Computed values

| Compound | Space group | Functional | Rb phonon band center [cm⁻¹] | K phonon band center [cm⁻¹] | Zn phonon band center [cm⁻¹] | F phonon band center [cm⁻¹] |
|---|---|---|---|---|---|---|
| F7 K2 Rb1 Zn2 | I4/mmm | DFT (r2SCAN) | 107 | 131 | 194 | 243 |